DFT results

Task: estimate the DFT (PBEsol) result for the (012) facet of MnP-type nickel monosilicide (Pnma, orthorhombic) (spin-paired calculation).
Answer: surface energy 2.0 J/m2

Task: estimate the r2SCAN meta-GGA result for niobium pentoxide (P2_1/c, monoclinic).
Answer: bulk modulus K 132 GPa

Task: estimate the r2SCAN meta-GGA result for Nb3Mg2BiPb4O20 (Amm2, orthorhombic).
Answer: net magnetic moment μ 0.0 μB/atom

Task: estimate the r2SCAN meta-GGA result for MoFeGe (F-43m).
Answer: density 8.58 g cm⁻³, ΔE vs. competing phases 70 meV per atom and atomization energy per atom 4.77 eV atom⁻¹

Q: What does r2SCAN meta-GGA give for the (221) facet of Ag3Ba4Si20 (Pm-3n, cubic)?
A: The surface energy is 0.9 J/m2.

Task: estimate the r2SCAN meta-GGA result for the (110) surface of HgBe3Te4 (I-42m).
Answer: surface energy 0.3 J/m2

Task: estimate the HSE06 hybrid DFT result for MgRb4Cl6 (R-3c, rhombohedral).
Answer: theoretical E_gap 6.2 eV

Task: estimate the r2SCAN+rVV10 result for the (0001) facet of Bi3Sc5 (P6_3/mcm, hexagonal).
Answer: surface energy 1.0 J/m2

Q: What does r2SCAN meta-GGA give for the (11-20) facet of Hf3Au4O8 (R-3m, rhombohedral)?
A: The ionization potential is 5.6 eV.

Task: estimate the r2SCAN meta-GGA result for ZrLi2Cs2S4 (P4_2/mcm, tetragonal).
Answer: shear elastic modulus 12 GPa and elastic modulus 29 GPa

Task: estimate the r2SCAN meta-GGA result for Ir8Pb3Sr9O36 (R3, rhombohedral).
Answer: atomic volume 13 A^3/atom

Q: What does r2SCAN+rVV10 give for Sr3Po2Br2 (R-3m)?
A: The bulk modulus K is 20 GPa.

Task: estimate the r2SCAN meta-GGA result for a neutral V_O center in Hf4Mg3SrO12 (R3, rhombohedral).
Answer: vacancy-induced change in total magnetic moment 0.00 μ_B

Q: What does r2SCAN meta-GGA give for the (111) facet of Ir2HfMg (Fm-3m, cubic)?
A: The surface energy is 2.6 J/m2.

Q: What does r2SCAN+U give for Nb16CrNi7O48 (C2, monoclinic) (remark: the magnetic order is undecided)?
A: The net magnetic moment μ is 0.1 μB/atom.

Q: What does r2SCAN meta-GGA give for Bi2W7Nb4Ta10Na (P4/mmm, tetragonal)?
A: The bulk modulus K is 143 GPa.